DFT results

an N dangling bond (backed by two Si) near the interface of Si3N4 on Si(001), 3.0 Å into the amorphous Si3N4 from interface 1, total charge 0, reaction: N-H + H′2 → N-H′ + HH′
functional: r²SCAN+rVV10
remark: one path at one site in one model; the products have a lower arrangement; not checked against measurements
final-state energy E$_{FS}$ measured from the neutral passivated site and gas-phase H$_2$ at infinite separation: 0.62 eV